Simulation summary

According to DFT-HSE06, Cu2SnSSe2 (Cmc21) has a computed lowest direct bandgap of 0.450 eV and a hole effective mass (harmonic mean over directions) of 0.312 m₀.
According to HSE12s, Ge substituting for C (next to 3 Si and 1 Ta) in TaTi2SiC4 (P3m1) (1 in 16) has a density of states within about 0.4 eV of the Fermi energy of 0.171 states/eV per atom.